Calculated properties

* Ti2PtAu(110) slab (P4/mmm), 8.0 Å film: PBEsol density of states within about 0.2 eV of the Fermi energy 1.126 states/eV per atom